1. bixbyite In2O3 [Ia-3], interstitial F, charge 0, spin 1/2, about C1 symmetry, nucleus: In with 6 O at 2.12 to 2.27 Å, 2.27 Å from the atom with the most spin: r2SCAN on HSE06 geometries ¹¹⁵In nuclear quadrupole coupling constant 121 MHz, Voronoi atomic spin population ρ -0.004 electrons